{"formula": "Y3CBi", "sg": "P63/mmc", "xc": "r2SCAN", "volume [Å³/atom]": 24.5}